Computed values

| crystal | case | theory | remark | result |
|---|---|---|---|---|
| clean (0001) surface of ruthenium | reaction Hf(NMe2)4 → C8H23HfN4* + H* (by C-H scission; Hf(NMe2)4 = tetrakis(dimethylamido)hafnium) at a full inhibitor layer of butanethiol (bound by BuSH → C4H9S* + ½ H2; 5.7 per nm²), less one molecule per cell,, slab cell with a surface area of 1.57 nm² | rev-vdW-DF2//r²SCAN+rVV10 | not checked against measurements; a product has no bond to the surface, and might desorb | ΔE, separated reactants → adsorbed products 0.76 eV |
| acac ligand fragmentation (acac* → CH3C(O)CC(CH3)O* + H*) on Mo(110) | acac: acetylacetonate | rev-vdW-DF2 | not checked against measurements | ΔEr (each adsorbed species calculated separately) -0.52 eV |